{"formula": "dissociation of TeOF into TeO and F in the gas phase", "xc": "PBE0-D3(BJ)//ωB97X-D3(BJ)", "remark": "not checked against measurements", "bond dissociation energy at 0 K [eV]": 3.60}
{"formula": "antipolar orthorhombic Pbca ZrO2 with a germanium cation fraction of 9.38%", "case": "unstressed, disorder represented by a single Zr29Ge3O64 quasirandom cell", "xc": "r²SCAN+rVV10", "volume per cation site [Å³]": 33.20}
{"formula": "P-doped silica glass (PSG, atomic P/Si = 1/8, Si32P4O74 supercell)", "case": "reaction P-O + H2O → P-OH + H-O of one molecule with one P-O bond, for cleavage of one typical 1.54 Å bond between the P under attack (bound to 4 O) and the departing O (bound to 1 P and 1 Si, bond angle 157°)", "xc": "rev-vdW-DF2 on r²SCAN+rVV10 geometries", "remark": "not checked against measurements; the glass is a bond-switching model; other bonds change too", "energy of the molecule beside the bond before it reacts (relative to the free gas and the empty glass) [eV]": 0.35}
{"formula": "wurtzite GaN", "sg": "P6_3mc", "case": "arsenic-boron pair (As_N–B_Ga), lowest formation energy configuration for each q", "xc": "DFT-HSE06", "remark": "not checked against measurements", "relaxation volume (charge +2, Fermi level at the valence band top) [Å³]": 8.2, "relaxation volume (charge +2, Fermi level at the conduction band bottom) [Å³]": 20.4, "slope of the formation energy with tensile biaxial strain in the (001) plane (charge +2, Fermi level at the valence band top) [meV/%]": -166, "slope of the formation energy with tensile strain under uniaxial stress along [100] (charge +2, Fermi level at the valence band top, minimum over orientations) [meV/%]": -144, "slope of the formation energy with tensile strain under uniaxial stress along [100] (charge +2, Fermi level at the valence band top, maximum over orientations) [meV/%]": 15}
{"formula": "an isolated pair of neutral Mn and Xe atoms", "case": "lowest electronic state found, the interaction energy over the bare nuclei's repulsion", "xc": "scalar-relativistic r²SCAN", "remark": "not checked against measurements", "screening function (2.2 Å apart)": 0.000253, "screening function (2.4 Å apart)": 0.000159, "screening function (2.6 Å apart)": 0.000105, "screening function (2.8 Å apart)": 7.2e-05, "screening function (3 Å apart)": 4.95e-05, "screening function (3.25 Å apart)": 3.05e-05}
{"formula": "beta-Si3N4", "case": "boron-silicon pair (B_Si–Si_N), charge q = +2, host site N (CN 3, d(N–Si) = 1.73 Å)", "xc": "DFT-r2SCAN", "remark": "such values missed their lab check; the frozen core may make Si's shifts 10 to 20% too large", "initial-state Si 2p binding-energy shift from the perfect crystal (one atom 3.2 Å from the defect's centre) [eV]": 0.99, "initial-state Si 2p binding-energy shift from the perfect crystal (one atom 3.4 Å from the defect's centre, the lower in value of 2 sorts there) [eV]": 0.81, "initial-state Si 2p binding-energy shift from the perfect crystal (one atom 3.4 Å from the defect's centre, the higher in value of 2 sorts there) [eV]": 0.93, "initial-state Si 2p binding-energy shift from the perfect crystal (one atom 3.8 Å from the defect's centre, the lower in value of 2 sorts there) [eV]": 1.33, "initial-state Si 2p binding-energy shift from the perfect crystal (one atom 3.8 Å from the defect's centre, the higher in value of 2 sorts there) [eV]": 1.41}
{"formula": "aqueous conversion of [In(C5H7NO4)(H2O)3]⁺ (distorted octahedral, singlet, ligand bound by 1 amine N and 2 carboxyl O) to [In(C5H7NO4)(H2O)4]⁺ (pentagonal bipyramidal, singlet, ligand bound by 1 amine N and 2 carboxyl O)", "case": "balanced by liquid water; ligand, in any protonation state: L-glutamate", "xc": "ωB97M-V/SMD//B3LYP-D4 with no outer waters", "remark": "not checked against measurements", "standard Gibbs energy change at 25 °C [kJ/mol]": 22.7}
{"formula": "dissociative (e,2e) reaction of gas-phase LaH2(NH2) leading to neutral LaH(NH2) and the H⁺ ion", "xc": "r²SCAN-D4//ωB97X-D3(BJ)", "remark": "not checked against measurements", "thermochemical threshold energy at 0 K [eV]": 16.46}
{"formula": "Ru(0001) whose terrace holds 4.0 O atoms per nm²", "case": "etch step *RuO + *O → RuO2(g) (the Ru is an adatom, and takes O from the terrace), 1.01 nm² supercell", "xc": "transition-state theory on RPBE//r²SCAN+rVV10", "remark": "not checked against measurements; the products lie above the transition state", "log10 of the rate constant of crossing the barrier in s⁻¹ (25 °C)": 5.8, "log10 of the rate constant of crossing the barrier in s⁻¹ (250 °C)": 8.9, "log10 of the rate constant of crossing the barrier in s⁻¹ (600 °C)": 10.6}
{"formula": "substrate-free (-201) film of beta-Ga2O3 (C2/m) made up of 6 cationic layers", "case": "indexing cell 12.2 × 3.0 × 5.8 Å, surface cell 2×1, H2O coverage per face: 2 per 45 Å²", "xc": "one-shot HSE06 on r²SCAN+rVV10 orbitals and geometries", "remark": "not checked against measurements; sensitive to the arrangement of H", "change in ionisation energy from the bare film (from the bulk band edge, mean of both faces) [eV]": -0.32}
{"formula": "NbPt3", "sg": "P21/m", "case": "r2SCAN structure, axes a < b < c", "xc": "r²SCAN + Boltzmann transport with a constant mean free path", "remark": "not checked against measurements", "transverse orbital magnetoresistance Δρ/ρ (averaged over three axes, with field times mean free path at 100 T nm) [%]": 1.7, "transverse orbital magnetoresistance Δρ/ρ (averaged over three axes, with field times mean free path at 1000 T nm) [%]": 54, "longitudinal orbital magnetoresistance Δρ/ρ (averaged over three axes, with field times mean free path at 100 T nm) [%]": 0.78, "longitudinal orbital magnetoresistance Δρ/ρ (averaged over three axes, with field times mean free path at 1000 T nm) [%]": 18}
{"formula": "AlCpCl adsorbed on Al-terminated RuAl(100)", "xc": "rev-vdW-DF2", "shortest bond from adsorbate Al to surface Ru [Å]": 2.38, "shortest bond from adsorbate Al to surface Al [Å]": 2.77, "shortest bond from adsorbate Cl to surface Al [Å]": 2.46, "longest C-C bond length within the adsorbate [Å]": 1.46, "longest Al-C bond length within the adsorbate [Å]": 2.19, "Al-Cl bond length within the adsorbate [Å]": 2.33}
{"formula": "sinoite (Si2N2O)", "case": "vacancy-vacancy pair (V_O–V_O), charge -1, spin 1/2, about Cs symmetry, nucleus: N with 3 Si at 1.72 to 1.80 Å, 4.36 Å from the atom with the most spin, mean of 2 alike", "xc": "r²SCAN on HSE06 geometries", "remark": "in a test radical the isotropic part was over 25% off the all-electron value", "isotropic ¹⁴N hyperfine coupling a [MHz]": 18.5, "axial ¹⁴N hyperfine coupling b (A∥ = a + 2b) [MHz]": 0.93}
{"formula": "amorphous SiO2 surface with an OH density of 4.1 nm⁻²", "case": "reaction O-H* + SiCl4 → O-SiCl3* + HCl (first ligand exchange), 1.45 nm² supercell", "xc": "transition-state theory on rev-vdW-DF2//r²SCAN+rVV10", "remark": "r2SCAN+rVV10 missed its lab check on barriers; one patch of a glass that a learned potential made", "log10 of the rate constant of crossing the barrier in s⁻¹ (from the adsorbed state, 300 °C)": 1.2, "log10 of the rate constant of crossing the barrier in s⁻¹ (from the adsorbed state, 400 °C)": 2.7}
{"formula": "polar orthorhombic (Pca21) Hf0.5Zr0.5O2 with Yb on 6.25% of the cation sites and compensating vacancies on 1.56% of the O sites", "case": "unstressed, disorder represented by a single Hf15Zr15Yb2O63 quasirandom cell", "xc": "DFT-PBEsol", "mean static permittivity (at fixed strain)": 23.9, "static permittivity along the long axis a (at fixed strain)": 20.9, "static permittivity along b (at fixed strain)": 25.7, "static permittivity along the polar axis c (at fixed strain)": 25.1}
{"formula": "*CH3CH(CH3)NCHCHNC(CH)CH3 → *CH3CH(CH3)NCCHNC(CH)CH3 + *H on the Al/Co-terminated CoAl(110) facet", "xc": "rev-vdW-DF2", "remark": "the program warned about an electronic state", "C-H distance in the transition state (breaking bond) [Å]": 1.46, "magnitude of the transition state's imaginary frequency (rigid slab) [cm-1]": 629, "net Bader charge on the adsorbate in the transition state [e]": -2.22, "zero-point correction to the forward barrier [eV]": -0.12}